BEEF-vdW predicts that Cd substituting for Mg (site 3 of 3) in Mg2Pt3Al (space group Cmmm) (1 in 12) has a density of states within about 0.4 eV of the Fermi energy of 0.284 states/eV per atom.

mBEEF gives H-phase AlTi2N a density of states within about 0.4 eV of the Fermi energy of 0.414 states/eV per atom.